compound  symmetry  system  theory  remark  result
Mo3 S4 Se2  Cm  at 4 GPa  rev-vdW-DF2  -  directional harmonic mean hole mass ⟨1/mh*⟩⁻¹ 0.667 m_0
C6H11NSe5  P1  at 2 GPa  rVV10  doubtful  directional harmonic mean hole mass ⟨1/mh*⟩⁻¹ 2.293 m_0
CaZrO3  P4/mbm  -  LDA  doubtful  directional harmonic mean hole mass ⟨1/mh*⟩⁻¹ 0.730 m_0
MoSeTe  Cm  -1.5% biaxial strain in the (100) plane, other dimensions held  r²SCAN+rVV10  doubtful  directional harmonic mean hole mass ⟨1/mh*⟩⁻¹ 0.954 m_0
Al1 In1 S2 Te1  Cm  -  rVV10  -  directional harmonic mean hole mass ⟨1/mh*⟩⁻¹ 0.523 m_0
lanthanum lutetium oxide  P3m1  biaxial ε∥ = -0.8%, (11-20) plane  GGA-PBEsol  -  directional harmonic mean hole mass ⟨1/mh*⟩⁻¹ 1.148 m_0; total energy per atom referenced to zero strain 0.999 meV per atom; average of the two in-plane principal stresses (tension taken as positive) -1.237 GPa
Au1 S2 Sr1  C2/m  -  GGA-PBEsol  doubtful  directional harmonic mean hole mass ⟨1/mh*⟩⁻¹ 0.754 m_0
Ba1 Hf1 O8 Sb2  C2/m  biaxial ε∥ = -0.75%, (001) plane  GGA-PBEsol  doubtful  directional harmonic mean hole mass ⟨1/mh*⟩⁻¹ 3.028 m_0